Computed values

1. CuAl2 (space group I4/mcm), S at a vacancy of Al near Al on Cu's site: DFT-r2SCAN (remark: not checked against measurements) formation energy referenced to S substituting for Cu -0.62 eV